Relaxed structures from a DFT study of the reaction O-Sn(OMe)3* + NH3 → O-Sn(NH2)(OMe)2* + MeOH (co-reactant's ligand exchange; following O-H* + Sn(OMe)4 → O-Sn(OMe)3* + MeOH; the grafted Sn is bonded to one O and one OH of the surface) on α-cristobalite SiO2(101) with 4.9 single silanols per nm²

They can include metastable forms, forms that only their symmetry keeps from distorting, and reference structures, such as a clean host or a free molecule. Many lattices were held, and may come from another functional. Learned potentials proposed many of the starting structures, and made any amorphous part.

A slab (3 C, 27 H, 1 N, 67 O, 32 Si and 1 Sn atoms), relaxed in r2SCAN+rVV10 with the first 40 atoms held:
131
Lattice="12.8567 0 0 -2.0524 12.6918 0 0 0 25" pbc="T T F"
H 7.08 2.814 6
H 3.353 5.987 6
H -0.375 9.16 6
H 8.755 12.333 6
H 1.73 0.184 6.474
H 10.859 3.357 6.474
H 7.132 6.53 6.474
H 3.405 9.703 6.474
O 5.86 1.102 7.332
O 2.133 4.275 7.332
O 11.262 7.448 7.332
O 7.535 10.621 7.332
Si 6.589 2.542 7.355
Si 2.862 5.715 7.355
Si -0.866 8.888 7.355
Si 8.264 12.061 7.355
Si 2.254 0.294 7.843
O 9.266 0.518 7.774
Si 11.383 3.467 7.843
O 5.539 3.691 7.774
Si 7.656 6.64 7.843
O 1.812 6.864 7.774
Si 3.929 9.813 7.843
O 10.942 10.037 7.774
O 0 2.816 7.898
O 9.129 5.989 7.898
O 5.402 9.162 7.898
O 1.675 12.335 7.898
Si 5.232 0.017 8.345
O 2.383 1.84 8.29
Si 1.505 3.19 8.345
O 11.512 5.013 8.29
Si 10.634 6.363 8.345
O 7.785 8.186 8.29
Si 6.907 9.536 8.345
O 4.058 11.358 8.29
O 7.806 2.577 8.414
O 4.078 5.75 8.414
O 0.351 8.923 8.414
O 9.48 12.096 8.414
Si 9.109 1.721 8.85
Si 10.773 11.237 8.846
O 10.41 2.678 8.865
Si 5.379 4.891 8.853
O 6.68 5.85 8.867
Si 1.65 8.066 8.857
O 2.956 9.019 8.867
O -0.773 12.184 8.87
O 5.252 0.654 9.823
O 1.56 3.819 9.832
O 10.688 7.011 9.819
O 6.894 10.162 9.84
O 5.199 4.301 10.346
O 10.485 10.66 10.325
O 8.949 1.148 10.351
O 1.46 7.505 10.363
O 0.184 2.077 11.221
O 9.235 5.306 11.182
Si 4.627 0.376 11.282
Si 0.925 3.517 11.28
Si 10.022 6.719 11.251
O 5.518 8.503 11.335
Si 6.302 9.923 11.323
O 1.851 11.619 11.261
O 3.578 1.55 11.642
O -0.134 4.69 11.627
O 8.991 7.906 11.607
O 5.304 11.116 11.75
O -0.302 10.145 11.832
Si 11.081 10.796 11.82
Si 9.472 1.362 11.87
Si 5.697 4.485 11.877
Si 1.937 7.667 11.904
O 10.938 0.734 12.102
O 7.182 3.89 12.102
O 3.417 7.057 12.118
O 9.593 2.928 12.253
Si 8.724 4.284 12.338
O 5.8 6.05 12.268
Si 1.175 10.593 12.328
O -1.623 12.341 12.268
O 5.825 0.469 12.36
Si 12.495 1.053 12.361
O 2.071 3.541 12.424
O 11.179 6.707 12.382
Si 4.958 7.42 12.405
O 2.035 9.215 12.364
O 7.511 9.93 12.399
Si -0.364 5.835 12.748
O 8.43 0.606 12.837
Si 3.396 2.679 12.795
O 4.673 3.679 12.831
O 0.909 6.826 12.831
Si 8.803 9.031 12.756
O 10.105 9.99 12.835
Si 5.087 12.327 12.806
O -0.13 1.739 13.824
O 8.938 5.006 13.791
O 1.127 11.32 13.751
O 5.109 8.017 13.919
H 9.843 4.956 14.133
H 0.774 1.678 14.17
O 3.099 2.006 14.238
O -0.724 5.129 14.176
H 8.717 7.366 14.237
H 6.021 8.153 14.213
O 8.474 8.299 14.177
H -0.544 8.885 14.182
H -0.373 4.24 14.315
O 4.802 11.778 14.304
H 3.673 1.285 14.571
H 4.014 12.236 14.732
C -0.384 8.712 15.254
H 4.259 10.3 15.262
H 3.378 8.897 15.406
H -0.553 7.649 15.454
O 2.665 12.67 15.514
Sn 1.602 10.906 15.619
O 0.94 9.024 15.655
H -1.142 9.287 15.805
N 3.525 9.823 15.807
H 5.748 1.501 16.422
C 5.123 0.65 16.709
H 3.842 9.7 16.764
O 0.696 11.617 17.217
H 4.255 1.006 17.268
H 3.662 12.688 17.364
H -1.241 11.021 17.68
H -0.008 9.763 17.917
C -0.206 10.837 17.991
H -0.1 11.14 19.038

A slab (3 C, 27 H, 1 N, 67 O, 32 Si and 1 Sn atoms), relaxed in r2SCAN+rVV10 with the first 40 atoms held:
131
Lattice="12.8567 0 0 -2.0524 12.6918 0 0 0 25" pbc="T T F"
H 7.08 2.814 6
H 3.353 5.987 6
H -0.375 9.16 6
H 8.755 12.333 6
H 1.73 0.184 6.474
H 10.859 3.357 6.474
H 7.132 6.53 6.474
H 3.405 9.703 6.474
O 5.86 1.102 7.332
O 2.133 4.275 7.332
O 11.262 7.448 7.332
O 7.535 10.621 7.332
Si 6.589 2.542 7.355
Si 2.862 5.715 7.355
Si -0.866 8.888 7.355
Si 8.264 12.061 7.355
Si 2.254 0.294 7.843
O 9.266 0.518 7.774
Si 11.383 3.467 7.843
O 5.539 3.691 7.774
Si 7.656 6.64 7.843
O 1.812 6.864 7.774
Si 3.929 9.813 7.843
O 10.942 10.037 7.774
O 0 2.816 7.898
O 9.129 5.989 7.898
O 5.402 9.162 7.898
O 1.675 12.335 7.898
Si 5.232 0.017 8.345
O 2.383 1.84 8.29
Si 1.505 3.19 8.345
O 11.512 5.013 8.29
Si 10.634 6.363 8.345
O 7.785 8.186 8.29
Si 6.907 9.536 8.345
O 4.058 11.358 8.29
O 7.806 2.577 8.414
O 4.078 5.75 8.414
O 0.351 8.923 8.414
O 9.48 12.096 8.414
Si 9.11 1.722 8.848
Si 10.774 11.238 8.847
O 10.409 2.68 8.865
Si 5.378 4.89 8.852
O 6.679 5.849 8.867
Si 1.65 8.065 8.856
O 2.955 9.019 8.867
O -0.772 12.186 8.87
O 5.257 0.642 9.832
O 1.55 3.828 9.825
O 10.685 7.012 9.818
O 6.887 10.164 9.841
O 8.953 1.145 10.347
O 5.198 4.29 10.343
O 10.501 10.663 10.33
O 1.459 7.497 10.359
O 0.175 2.087 11.222
O 9.221 5.317 11.181
Si 10.013 6.728 11.249
Si 4.626 0.369 11.291
Si 0.908 3.531 11.271
O 5.51 8.495 11.323
Si 6.289 9.916 11.321
O 1.825 11.624 11.264
O 3.586 1.554 11.646
O -0.154 4.698 11.62
O 8.988 7.92 11.599
Si 11.077 10.808 11.832
O 5.283 11.102 11.759
Si 9.466 1.369 11.868
Si 5.697 4.479 11.872
Si 1.937 7.656 11.899
O -0.308 10.154 11.883
O 10.931 0.74 12.114
O 7.18 3.88 12.102
O 3.416 7.043 12.111
O 9.595 2.936 12.241
O 5.805 6.045 12.249
Si 8.72 4.288 12.335
Si 1.184 10.588 12.34
O -1.626 12.355 12.272
O 5.806 0.428 12.393
Si 12.488 1.065 12.366
O 2.068 3.569 12.398
O 11.168 6.716 12.382
Si 4.957 7.41 12.395
O 2.038 9.207 12.351
O 7.495 9.927 12.401
Si -0.376 5.841 12.746
O 8.41 0.624 12.824
Si 3.382 2.698 12.777
O 4.67 3.68 12.832
O 0.903 6.823 12.825
Si 8.794 9.038 12.756
O 10.085 10.011 12.835
Si 5.095 12.311 12.826
O -0.13 1.753 13.827
O 8.933 5.005 13.79
O 1.205 11.296 13.78
O 5.111 7.995 13.908
H 9.841 4.961 14.129
H -0.67 8.821 14.113
H 0.782 1.712 14.157
O 3.038 2.04 14.22
O -0.744 5.131 14.169
H 8.716 7.367 14.233
H 6.015 8.164 14.208
O 8.48 8.302 14.175
H -0.382 4.249 14.318
O 4.898 11.854 14.359
H 3.584 1.301 14.546
H 4.48 10.99 14.739
H 3.516 12.615 14.993
C -0.573 8.687 15.196
H 3.662 9.044 15.244
H -0.863 7.658 15.437
O 4.736 0.097 15.511
O 0.762 8.876 15.64
N 3.603 9.991 15.617
Sn 1.654 10.641 15.585
H -1.286 9.365 15.685
H 5.584 1.763 16.412
H 3.976 9.959 16.562
C 5.115 0.821 16.702
O 0.831 11.597 17.093
H 5.811 0.231 17.304
H 4.205 1.002 17.266
H -1.186 11.233 17.454
H -0.109 9.877 17.859
C -0.198 10.968 17.85
H -0.127 11.332 18.88

A slab (3 C, 27 H, 1 N, 67 O, 32 Si and 1 Sn atoms), relaxed in r2SCAN+rVV10 with the first 40 atoms held:
131
Lattice="12.8567 0 0 -2.0524 12.6918 0 0 0 25" pbc="T T F"
H 7.08 2.814 6
H 3.353 5.987 6
H -0.375 9.16 6
H 8.755 12.333 6
H 1.73 0.184 6.474
H 10.859 3.357 6.474
H 7.132 6.53 6.474
H 3.405 9.703 6.474
O 5.86 1.102 7.332
O 2.133 4.275 7.332
O 11.262 7.448 7.332
O 7.535 10.621 7.332
Si 6.589 2.542 7.355
Si 2.862 5.715 7.355
Si -0.866 8.888 7.355
Si 8.264 12.061 7.355
Si 2.254 0.294 7.843
O 9.266 0.518 7.774
Si 11.383 3.467 7.843
O 5.539 3.691 7.774
Si 7.656 6.64 7.843
O 1.812 6.864 7.774
Si 3.929 9.813 7.843
O 10.942 10.037 7.774
O 0 2.816 7.898
O 9.129 5.989 7.898
O 5.402 9.162 7.898
O 1.675 12.335 7.898
Si 5.232 0.017 8.345
O 2.383 1.84 8.29
Si 1.505 3.19 8.345
O 11.512 5.013 8.29
Si 10.634 6.363 8.345
O 7.785 8.186 8.29
Si 6.907 9.536 8.345
O 4.058 11.358 8.29
O 7.806 2.577 8.414
O 4.078 5.75 8.414
O 0.351 8.923 8.414
O 9.48 12.096 8.414
Si 9.108 1.72 8.856
O 10.408 2.678 8.866
Si 5.378 4.889 8.852
O 6.678 5.85 8.866
Si 1.652 8.067 8.851
O 2.956 9.02 8.867
Si 10.781 11.238 8.856
O -0.775 12.195 8.865
O 5.217 0.679 9.815
O 1.52 3.858 9.807
O 10.656 7.008 9.824
O 6.919 10.178 9.825
O 5.191 4.291 10.341
O 8.943 1.154 10.366
O 1.463 7.492 10.351
O 10.589 10.66 10.352
O 0.079 2.197 11.237
Si 0.849 3.623 11.248
O 9.166 5.379 11.243
Si 4.55 0.456 11.268
Si 9.973 6.785 11.263
O 5.451 8.563 11.287
Si 6.253 9.971 11.274
O 1.74 11.717 11.258
O 3.548 1.667 11.628
O -0.181 4.831 11.564
O 8.967 8.007 11.585
O 5.248 11.197 11.586
Si 9.425 1.392 11.898
Si 5.654 4.522 11.876
Si 1.922 7.72 11.885
Si 11.084 10.88 11.884
O -0.307 10.261 12.123
O 10.891 0.796 12.188
O 7.127 3.921 12.153
O 5.783 6.103 12.189
O 3.391 7.102 12.164
O -1.659 12.45 12.239
O 5.763 0.497 12.345
O 9.519 2.962 12.259
O 2.05 9.278 12.279
Si 12.454 1.152 12.391
O 2.012 3.688 12.36
Si 8.668 4.328 12.38
O 11.125 6.795 12.402
Si 4.946 7.465 12.368
O 7.423 9.999 12.391
Si 1.234 10.684 12.418
Si -0.403 5.931 12.734
Si 8.742 9.126 12.738
Si 5.024 12.339 12.707
Si 3.302 2.796 12.781
O 4.602 3.773 12.844
O 0.864 6.941 12.839
O 10.021 10.109 12.84
O 8.364 0.609 12.853
O -0.117 1.828 13.844
O 8.894 5.009 13.846
O 1.489 11.336 13.844
O 5.175 8.057 13.876
H 0.813 1.815 14.136
O -0.733 5.19 14.147
H 6.097 8.199 14.145
O 8.364 8.394 14.147
O 4.668 11.585 14.123
O 2.89 2.156 14.195
H 9.802 4.968 14.18
H -0.343 4.319 14.295
H 8.739 7.52 14.309
H 6.149 1.943 14.54
H 3.55 1.56 14.687
H 2.113 8.844 14.846
H 3.769 8.931 14.821
H 5.177 11.637 14.96
N 2.923 9.253 15.305
O 4.651 0.79 15.415
C 5.795 1.624 15.528
Sn 2.662 11.465 15.466
H -0.427 11.788 15.865
H 6.615 1.118 16.048
H 5.524 2.518 16.099
H 2.951 8.909 16.261
O 4.362 11.347 16.571
O 1.292 11.087 16.838
C 0.095 11.848 16.831
H 2.332 0.216 17.055
H -0.569 11.445 17.602
C 4.319 11.746 17.931
H 6.07 0.104 18.047
H 5.322 11.628 18.354
H 3.619 11.133 18.51

A slab (3 C, 27 H, 1 N, 67 O, 32 Si and 1 Sn atoms), relaxed in r2SCAN+rVV10 with the first 40 atoms held:
131
Lattice="12.8567 0 0 -2.0524 12.6918 0 0 0 25" pbc="T T F"
H 7.08 2.814 6
H 3.353 5.987 6
H -0.375 9.16 6
H 8.755 12.333 6
H 1.73 0.184 6.474
H 10.859 3.357 6.474
H 7.132 6.53 6.474
H 3.405 9.703 6.474
O 5.86 1.102 7.332
O 2.133 4.275 7.332
O 11.262 7.448 7.332
O 7.535 10.621 7.332
Si 6.589 2.542 7.355
Si 2.862 5.715 7.355
Si -0.866 8.888 7.355
Si 8.264 12.061 7.355
Si 2.254 0.294 7.843
O 9.266 0.518 7.774
Si 11.383 3.467 7.843
O 5.539 3.691 7.774
Si 7.656 6.64 7.843
O 1.812 6.864 7.774
Si 3.929 9.813 7.843
O 10.942 10.037 7.774
O 0 2.816 7.898
O 9.129 5.989 7.898
O 5.402 9.162 7.898
O 1.675 12.335 7.898
Si 5.232 0.017 8.345
O 2.383 1.84 8.29
Si 1.505 3.19 8.345
O 11.512 5.013 8.29
Si 10.634 6.363 8.345
O 7.785 8.186 8.29
Si 6.907 9.536 8.345
O 4.058 11.358 8.29
O 7.806 2.577 8.414
O 4.078 5.75 8.414
O 0.351 8.923 8.414
O 9.48 12.096 8.414
Si 9.108 1.72 8.856
O 10.408 2.678 8.866
Si 5.378 4.89 8.852
O 6.678 5.85 8.866
Si 1.652 8.067 8.85
O 2.956 9.02 8.867
Si 10.781 11.238 8.856
O -0.775 12.195 8.865
O 5.217 0.677 9.816
O 1.519 3.86 9.806
O 10.657 7.006 9.824
O 6.917 10.18 9.824
O 5.191 4.292 10.342
O 8.943 1.152 10.366
O 1.464 7.493 10.351
O 10.59 10.66 10.352
O 0.082 2.195 11.236
Si 0.85 3.623 11.248
O 9.166 5.378 11.243
Si 4.553 0.456 11.271
Si 9.973 6.784 11.263
O 5.45 8.562 11.282
Si 6.252 9.97 11.273
O 1.742 11.717 11.266
O 3.551 1.668 11.631
O -0.182 4.829 11.565
O 8.968 8.006 11.582
O 5.246 11.194 11.59
Si 9.425 1.391 11.898
Si 5.654 4.524 11.877
Si 1.924 7.72 11.885
Si 11.084 10.879 11.884
O -0.306 10.26 12.123
O 10.893 0.796 12.185
O 7.127 3.921 12.153
O 5.785 6.104 12.191
O 3.392 7.101 12.164
O -1.658 12.449 12.239
O 5.766 0.498 12.347
O 9.518 2.961 12.258
O 2.051 9.277 12.282
Si 12.455 1.151 12.389
O 2.013 3.689 12.359
Si 8.668 4.327 12.38
O 11.125 6.794 12.402
Si 4.947 7.466 12.367
O 7.422 9.996 12.389
Si 1.234 10.683 12.423
Si -0.402 5.93 12.734
Si 8.741 9.124 12.736
Si 5.026 12.338 12.71
Si 3.302 2.798 12.781
O 4.602 3.776 12.845
O 0.865 6.94 12.837
O 10.019 10.108 12.838
O 8.367 0.606 12.853
O -0.117 1.828 13.843
O 8.895 5.007 13.847
O 5.176 8.063 13.873
O 1.486 11.329 13.852
H 0.814 1.817 14.134
O -0.728 5.192 14.149
H 6.098 8.201 14.142
O 8.363 8.39 14.144
O 4.671 11.586 14.128
O 2.889 2.16 14.195
H 9.803 4.966 14.181
H -0.34 4.32 14.296
H 8.742 7.518 14.308
H 6.124 1.981 14.54
H 3.55 1.565 14.687
H 3.776 8.94 14.824
H 2.121 8.846 14.857
H 5.173 11.651 14.969
N 2.931 9.257 15.314
O 4.652 0.792 15.407
C 5.79 1.633 15.526
Sn 2.663 11.467 15.472
H -0.465 11.719 15.893
H 6.624 1.12 16.016
H 5.523 2.508 16.127
H 2.966 8.911 16.269
O 4.36 11.361 16.583
C 0.1 11.879 16.821
H 2.35 0.264 16.917
O 1.293 11.113 16.85
H -0.526 11.568 17.663
C 4.318 11.798 17.932
H 5.957 0.119 18.029
H 5.341 11.806 18.322
H 3.71 11.129 18.552

A slab (3 C, 27 H, 1 N, 67 O, 32 Si and 1 Sn atoms), relaxed in r2SCAN+rVV10 with the first 40 atoms held:
131
Lattice="12.8567 0 0 -2.0524 12.6918 0 0 0 25" pbc="T T F"
H 7.08 2.814 6
H 3.353 5.987 6
H -0.375 9.16 6
H 8.755 12.333 6
H 1.73 0.184 6.474
H 10.859 3.357 6.474
H 7.132 6.53 6.474
H 3.405 9.703 6.474
O 5.86 1.102 7.332
O 2.133 4.275 7.332
O 11.262 7.448 7.332
O 7.535 10.621 7.332
Si 6.589 2.542 7.355
Si 2.862 5.715 7.355
Si -0.866 8.888 7.355
Si 8.264 12.061 7.355
Si 2.254 0.294 7.843
O 9.266 0.518 7.774
Si 11.383 3.467 7.843
O 5.539 3.691 7.774
Si 7.656 6.64 7.843
O 1.812 6.864 7.774
Si 3.929 9.813 7.843
O 10.942 10.037 7.774
O 0 2.816 7.898
O 9.129 5.989 7.898
O 5.402 9.162 7.898
O 1.675 12.335 7.898
Si 5.232 0.017 8.345
O 2.383 1.84 8.29
Si 1.505 3.19 8.345
O 11.512 5.013 8.29
Si 10.634 6.363 8.345
O 7.785 8.186 8.29
Si 6.907 9.536 8.345
O 4.058 11.358 8.29
O 7.806 2.577 8.414
O 4.078 5.75 8.414
O 0.351 8.923 8.414
O 9.48 12.096 8.414
Si 1.647 8.065 8.848
Si 9.107 1.718 8.855
O 10.408 2.675 8.867
Si 5.377 4.896 8.861
O 6.685 5.845 8.864
O 2.955 9.016 8.868
Si 10.781 11.239 8.851
O -0.774 12.194 8.865
O 5.231 0.649 9.832
O 1.539 3.843 9.815
O 10.639 6.993 9.832
O 6.973 10.165 9.826
O 1.408 7.477 10.331
O 10.582 10.66 10.343
O 8.929 1.139 10.36
O 5.181 4.372 10.379
O 0.089 2.158 11.208
Si 0.864 3.581 11.25
O 5.523 8.453 11.191
Si 4.581 0.405 11.289
O 9.214 5.325 11.28
Si 9.99 6.75 11.286
Si 6.308 9.865 11.257
O 1.754 11.68 11.29
O -0.172 4.776 11.578
O 8.973 7.954 11.642
O 5.265 11.07 11.567
O 3.601 1.627 11.661
Si 9.416 1.34 11.894
Si 5.643 4.568 11.924
Si 1.916 7.674 11.852
Si 11.091 10.868 11.867
O 3.39 7.04 12.021
O 7.112 3.937 12.149
O -0.309 10.217 12.081
O 10.896 0.76 12.152
O 2.06 9.231 12.247
O -1.629 12.436 12.236
O 9.47 2.897 12.302
O 5.801 0.4 12.367
Si 12.455 1.123 12.363
O 2.013 3.609 12.381
Si 8.659 4.292 12.407
O 5.757 6.121 12.373
O 11.164 6.766 12.399
Si 4.902 7.497 12.358
O 7.431 9.9 12.418
Si 1.226 10.615 12.41
Si -0.382 5.887 12.74
Si 5.054 12.218 12.671
O 8.385 0.493 12.835
Si 3.33 2.762 12.797
O 0.894 6.881 12.829
Si 8.792 9.089 12.792
O 10.026 10.129 12.83
O 4.602 3.766 12.866
O 5.054 8.323 13.742
O -0.144 1.815 13.819
O 8.84 4.95 13.885
O 1.422 11.231 13.87
H 0.776 1.784 14.132
H 5.077 10.473 14.055
O 4.748 11.392 14.101
O 2.96 2.11 14.225
O -0.7 5.149 14.157
H 9.749 5.081 14.187
H -0.391 4.239 14.254
O 8.692 8.438 14.269
H 4.279 8.607 14.313
H 8.188 7.622 14.354
H 3.626 1.482 14.625
H 1.333 8.594 14.989
O 4.865 0.607 15.197
H 5.768 2.439 15.235
H 6.903 1.087 15.257
O 3.273 9.343 15.293
H 2.59 7.405 15.369
Sn 2.721 11.302 15.373
C 5.928 1.43 15.63
C 2.227 8.413 15.597
H -0.339 10.672 16.099
H -0.071 12.405 16.375
H 5.972 1.502 16.727
H 1.949 8.467 16.654
C 0.128 11.401 16.774
O 1.517 11.162 16.943
H 5.07 12.014 16.91
N 4.306 11.354 17.012
H 4.68 10.411 17.071
H -0.352 11.32 17.755
H 3.785 11.555 17.862

A slab (3 C, 27 H, 1 N, 67 O, 32 Si and 1 Sn atoms), relaxed in r2SCAN+rVV10 with the first 40 atoms held:
131
Lattice="12.8567 0 0 -2.0524 12.6918 0 0 0 25" pbc="T T F"
H 7.08 2.814 6
H 3.353 5.987 6
H -0.375 9.16 6
H 8.755 12.333 6
H 1.73 0.184 6.474
H 10.859 3.357 6.474
H 7.132 6.53 6.474
H 3.405 9.703 6.474
O 5.86 1.102 7.332
O 2.133 4.275 7.332
O 11.262 7.448 7.332
O 7.535 10.621 7.332
Si 6.589 2.542 7.355
Si 2.862 5.715 7.355
Si -0.866 8.888 7.355
Si 8.264 12.061 7.355
Si 2.254 0.294 7.843
O 9.266 0.518 7.774
Si 11.383 3.467 7.843
O 5.539 3.691 7.774
Si 7.656 6.64 7.843
O 1.812 6.864 7.774
Si 3.929 9.813 7.843
O 10.942 10.037 7.774
O 0 2.816 7.898
O 9.129 5.989 7.898
O 5.402 9.162 7.898
O 1.675 12.335 7.898
Si 5.232 0.017 8.345
O 2.383 1.84 8.29
Si 1.505 3.19 8.345
O 11.512 5.013 8.29
Si 10.634 6.363 8.345
O 7.785 8.186 8.29
Si 6.907 9.536 8.345
O 4.058 11.358 8.29
O 7.806 2.577 8.414
O 4.078 5.75 8.414
O 0.351 8.923 8.414
O 9.48 12.096 8.414
Si 9.108 1.719 8.856
O 10.408 2.678 8.866
Si 5.378 4.89 8.852
O 6.678 5.85 8.866
Si 1.652 8.067 8.851
O 2.956 9.02 8.867
Si 10.781 11.238 8.855
O -0.775 12.195 8.865
O 5.218 0.68 9.815
O 1.519 3.861 9.806
O 10.657 7.007 9.824
O 6.917 10.178 9.825
O 5.193 4.292 10.342
O 8.943 1.15 10.365
O 1.463 7.495 10.352
O 10.591 10.657 10.35
O 0.069 2.211 11.239
Si 0.846 3.633 11.247
O 9.16 5.389 11.249
Si 4.551 0.461 11.269
Si 9.971 6.792 11.263
O 5.448 8.568 11.289
Si 6.251 9.975 11.275
O 1.737 11.724 11.261
O 3.55 1.675 11.626
O -0.178 4.846 11.562
O 8.972 8.02 11.58
O 5.247 11.201 11.589
Si 9.423 1.394 11.896
Si 5.653 4.527 11.877
Si 1.922 7.728 11.885
Si 11.085 10.887 11.88
O -0.307 10.267 12.127
O 10.889 0.798 12.19
O 9.517 2.966 12.247
O 7.125 3.926 12.16
O 5.781 6.108 12.19
O 3.389 7.106 12.166
O -1.657 12.46 12.221
O 5.763 0.501 12.346
O 2.053 9.286 12.276
Si 12.452 1.158 12.388
O 2.01 3.693 12.359
Si 8.668 4.331 12.382
O 11.122 6.803 12.405
Si 4.944 7.469 12.371
O 7.421 10.003 12.392
Si 1.234 10.691 12.42
Si -0.403 5.943 12.734
Si 8.744 9.135 12.736
Si 5.024 12.343 12.71
Si 3.3 2.802 12.78
O 4.599 3.781 12.845
O 0.861 6.954 12.841
O 10.019 10.123 12.839
O 8.363 0.615 12.854
O -0.115 1.822 13.845
O 1.491 11.339 13.847
O 8.9 5 13.852
O 5.17 8.061 13.879
H 0.817 1.813 14.132
O -0.731 5.2 14.147
H 6.091 8.203 14.149
O 8.372 8.399 14.144
O 4.671 11.587 14.126
O 2.888 2.16 14.192
H 9.811 4.962 14.179
H -0.326 4.339 14.304
H 8.762 7.533 14.313
H 6.105 2.01 14.514
H 3.552 1.569 14.685
H 3.765 8.945 14.827
H 2.11 8.853 14.887
H 5.164 11.661 14.973
N 2.928 9.268 15.326
O 4.661 0.805 15.406
C 5.802 1.645 15.504
Sn 2.664 11.48 15.468
H -0.413 11.898 15.897
H 6.651 1.125 15.959
H 5.554 2.51 16.129
H 2.978 8.931 16.284
O 4.362 11.376 16.58
O 1.289 11.123 16.84
C 0.124 11.931 16.856
H 2.408 0.289 17.083
H -0.544 11.551 17.634
C 4.321 11.852 17.917
H 6.013 0.196 17.977
H 5.336 11.818 18.325
H 3.668 11.234 18.544

A slab (3 C, 24 H, 67 O, 32 Si and 1 Sn atoms), relaxed in r2SCAN+rVV10 with the first 40 atoms held:
127
Lattice="12.8567 0 0 -2.0524 12.6918 0 0 0 25" pbc="T T F"
H 7.08 2.814 6
H 3.353 5.987 6
H -0.375 9.16 6
H 8.755 12.333 6
H 1.73 0.184 6.474
H 10.859 3.357 6.474
H 7.132 6.53 6.474
H 3.405 9.703 6.474
O 5.86 1.102 7.332
O 2.133 4.275 7.332
O 11.262 7.448 7.332
O 7.535 10.621 7.332
Si 6.589 2.542 7.355
Si 2.862 5.715 7.355
Si -0.866 8.888 7.355
Si 8.264 12.061 7.355
Si 2.254 0.294 7.843
O 9.266 0.518 7.774
Si 11.383 3.467 7.843
O 5.539 3.691 7.774
Si 7.656 6.64 7.843
O 1.812 6.864 7.774
Si 3.929 9.813 7.843
O 10.942 10.037 7.774
O 0 2.816 7.898
O 9.129 5.989 7.898
O 5.402 9.162 7.898
O 1.675 12.335 7.898
Si 5.232 0.017 8.345
O 2.383 1.84 8.29
Si 1.505 3.19 8.345
O 11.512 5.013 8.29
Si 10.634 6.363 8.345
O 7.785 8.186 8.29
Si 6.907 9.536 8.345
O 4.058 11.358 8.29
O 7.806 2.577 8.414
O 4.078 5.75 8.414
O 0.351 8.923 8.414
O 9.48 12.096 8.414
Si 9.104 1.72 8.847
Si 5.38 4.893 8.848
Si 10.775 11.24 8.85
O 10.41 2.673 8.866
O 6.681 5.85 8.868
Si 1.648 8.065 8.859
O 2.957 9.014 8.868
O -0.771 12.186 8.87
O 5.292 0.669 9.816
O 1.573 3.789 9.846
O 10.685 7.003 9.823
O 6.888 10.153 9.845
O 8.891 1.143 10.336
O 5.201 4.3 10.342
O 10.514 10.692 10.347
O 1.431 7.506 10.361
O 1.886 11.554 11.126
Si 4.643 0.316 11.244
O 0.112 2.067 11.19
O 9.247 5.293 11.194
Si 0.909 3.473 11.281
Si 10.035 6.708 11.263
Si 6.31 9.904 11.336
O 5.547 8.475 11.358
O 3.545 1.46 11.595
O -0.095 4.681 11.638
O 9.014 7.898 11.633
O 5.303 11.089 11.77
Si 9.423 1.332 11.851
Si 5.705 4.482 11.868
Si 1.932 7.661 11.897
O -0.295 10.209 11.911
Si 11.079 10.834 11.855
O 10.882 0.667 12.017
O 7.185 3.883 12.1
O 3.409 7.036 12.054
O 9.586 2.895 12.241
Si 12.408 1.07 12.35
Si 8.733 4.262 12.34
O 5.772 6.029 12.302
Si 1.226 10.61 12.279
O -1.658 12.375 12.345
O 5.783 0.405 12.381
O 2.053 3.411 12.441
O 11.198 6.682 12.387
Si 4.935 7.411 12.423
O 2.024 9.208 12.354
O 7.53 9.925 12.4
Si 3.424 2.613 12.713
O 8.381 0.601 12.835
O 4.678 3.622 12.79
Si -0.344 5.818 12.765
O 0.916 6.827 12.848
Si 8.818 9.028 12.777
Si 5.062 12.284 12.84
O 10.111 10.005 12.853
O 1.337 11.445 13.636
O -0.286 1.841 13.768
O 8.943 4.963 13.801
O 4.985 7.991 13.931
H 9.849 4.935 14.142
O 3.366 1.862 14.2
H -0.42 4.156 14.247
O -0.69 5.083 14.178
O 8.525 8.324 14.211
H 8.69 7.375 14.27
H 5.815 8.343 14.27
O 4.825 11.716 14.332
H 0.358 1.437 14.405
H 4.171 1.992 14.736
H 4.125 12.166 14.835
H 10.639 11.673 15.205
Sn 0.99 12.412 15.273
O 1.239 0.518 15.474
H 1.531 9.27 15.506
H -0.229 9.527 15.465
O 4.784 0.504 15.838
C -1.847 12.344 15.988
C 0.671 9.618 16.09
H 12.245 0.297 16.317
O 0.86 10.944 16.583
H -1.486 11.753 16.831
H 0.549 8.963 16.957
C 5.263 0.28 17.175
H 6.343 0.44 17.162
H 2.999 11.953 17.508
H 4.806 0.989 17.872
